Computed values

Crystal	System	Method	Remark	Initial-state part of the Ge 2p shift (relative to the same atom without the defect) [eV]	Final-state (screening) part of the Ge 2p shift (relative to the same atom without the defect) [eV]
pseudomorphic Si<sub>0.5</sub>Ge<sub>0.5</sub>/Si(001)	Ge atom (bonded to 4 Si at 2.39 to 2.40 Å; 3.8 Å from the defect's centre; 0.7 Å into the Si0.5Ge0.5 from the interface) at a Si vacancy (charge -1; spin moment 1 μB; 3.5 Å into the Si0.5Ge0.5 from the interface) in a stack	PBEsol ΔSCF on HSE06 geometries	atoms' shifts narrowly missed their lab check; one small model of the interface	-0.31	-0.05